clean GaAs(001)-β2(2×4), neutral O atom on As's site, 2.55 nm² cell / rev-vdW-DF2//r2SCAN+rVV10 (remark: r2SCAN+rVV10 missed its lab check; includes a rearrangement of the surface; the dopant has lost some of that site's bonds) / segregation energy from the seventh atomic layer to the top atomic layer, negative if favourable -0.33 eV / segregation energy from the seventh atomic layer to the third atomic layer (a fourfold site) (negative if favourable) -0.48 eV / segregation energy from the seventh atomic layer to the third atomic layer (a threefold site next to one anion) (negative if favourable) -0.82 eV / segregation energy from layer 7 to layer 5, negative if favored -0.29 eV